N-doped Σ9 (221)[1-10] symmetric tilt grain boundary in fcc Cu, interstitial site, solute coverage 1.3 atoms/nm² by DFT-r2SCAN → shortest N–Cu interatomic distance 1.98 Å, Bader charge of the N solute -1.20 e, expansion normal to the boundary relative to the clean boundary 0.05 Å